Computed values

Task: estimate the LAK on r²SCAN geometries result for an O atom (bonded to 1 Ga and 3 Zn; 3.16 Å from the defect) at an O vacancy holding one H (charge +1; as H on metal; the missing O was bonded to 4 Zn; nearest metals Zn at 1.8 Å, Zn at 2.1 Å, Zn at 2.7 Å, Zn at 2.8 Å and Ga at 3.5 Å) in amorphous InGaZnO_x (In/Ga/Zn molar ratio 1/3/6) (remark: such values missed their lab check; a learned potential made the glass).
Answer: ¹⁷O QCC (C_Q) 0.85 MHz

Q: What does r²SCAN+rVV10//rev-vdW-DF2 give for the reaction Cu(hfac)(vtms)(g) + 2 Al(CH3CH(CH2)CH3)3(g) → CuAl2(s) + vtms(g) + 3/5 CF2CCHCCF(g) + 11/10 CH3CH(CH3)CH3(g) + 49/10 CH3C(CH2)CH3(g) + 2 CO(g) + 21/5 HF(g) (hfac: hexafluoroacetylacetonate, vtms: vinyltrimethylsilane, SiC5H12) (remark: this method missed its lab check, putting depositions too far uphill)?
A: The ΔE_elec of reaction is 6.39 eV, the reaction Gibbs energy at 200 °C with all gaseous species at partial pressures of 1 bar is -2.55 eV, the reaction Gibbs energy at 300 °C with all gaseous species at partial pressures of 1 bar is -4.27 eV and the reaction Gibbs energy at 400 °C with all gaseous species at partial pressures of 1 bar is -5.98 eV.

Task: estimate the PBE0-D3(BJ)/SMD//B3LYP-D4 result for the aqueous cleavage of the Si-O bond of Si(OH)3-OSi(OH)F2 (a cluster model of SiO2) by water (helped by H3PO4) (3 further explicit waters, etchant at 1 mol/L, associative path) (remark: this method missed its lab check).
Answer: ΔG‡(TS2, H transfer) measured from the separated reactants at 25 °C 59.1 kJ/mol

Q: What does r²SCAN+rVV10 give for non-polar orthorhombic (Pbcn) HfO2 with N on 3.12% of the anion sites and F on 3.12% of the anion sites (stress-free, Hf32O60N2F2 cell) (remark: not checked against measurements)?
A: The smallest pseudocubic lattice constant is 4.925 Å, the pseudocubic lattice parameter b_pc, with a_pc ≤ b_pc ≤ c_pc is 5.203 Å and the longest edge of the pseudocubic cell is 5.688 Å.